Calculated properties

monoclinic Rh6CuZn in C2/m
functional: r2SCAN meta-GGA
bulk modulus: 243 GPa

Gd4GeO8 in Pnma
functional: r2SCAN meta-GGA
bulk modulus: 122 GPa

hexagonal La2RuRh3 in P6_3/mmc
functional: r2SCAN meta-GGA
bulk modulus: 145 GPa

CaTeO4 in P2/c
functional: r2SCAN meta-GGA
bulk modulus: 109 GPa

monoclinic Mg2Cu2In in C2/m
functional: r2SCAN meta-GGA
bulk modulus: 73 GPa

tetragonal Ag6TaNbTe8 in P-4m2
functional: r2SCAN+rVV10
bulk modulus: 23 GPa

rhombohedral Mn4Rh3Pt in R-3m
functional: r2SCAN meta-GGA
bulk modulus: 176 GPa

orthorhombic Mo2Cr in Cmcm
functional: r2SCAN meta-GGA
bulk modulus: 210 GPa

BaPtAg2 in R3m
functional: r2SCAN meta-GGA
bulk modulus: 53 GPa

cubic NiFe2S4 in Fd-3m
functional: r2SCAN meta-GGA
bulk modulus: 108 GPa

tetragonal NbPdAuZn in P4mm
functional: r2SCAN meta-GGA
bulk modulus: 171 GPa

cubic YCr2Al20 in Fd-3m
functional: r2SCAN meta-GGA
bulk modulus: 94 GPa

tetragonal DyRu2Ge2 in I4/mmm
functional: r2SCAN meta-GGA
bulk modulus: 149 GPa

orthorhombic Sr3Au4Si4 in Immm
functional: r2SCAN meta-GGA
bulk modulus: 79 GPa

Rb2ZnF6 in Fm-3m
functional: r2SCAN meta-GGA
bulk modulus: 21 GPa

monoclinic barium hexahydroxocuprate(II) in P2_1/c
functional: r2SCAN meta-GGA
bulk modulus: 51 GPa

orthorhombic TaW5 in Cmmm
functional: r2SCAN meta-GGA
bulk modulus: 300 GPa

orthorhombic ScCo2CP in Cmcm
functional: r2SCAN meta-GGA
bulk modulus: 203 GPa

orthorhombic CaPt2Ga5 in Immm
functional: r2SCAN meta-GGA
bulk modulus: 93 GPa

tetragonal Ca2CuZn7 in P-4m2
functional: r2SCAN meta-GGA
bulk modulus: 62 GPa

Mg2Pd3Ag3 in Pmmm
functional: r2SCAN meta-GGA
bulk modulus: 116 GPa

monoclinic LaTiSiO5 in C2/c
functional: r2SCAN+U
bulk modulus: 142 GPa

monoclinic TeSeO4 in Cc
functional: r2SCAN meta-GGA
bulk modulus: 35 GPa

monoclinic CsNa2Cl3·2H2O in C2/c
functional: r2SCAN meta-GGA
bulk modulus: 21 GPa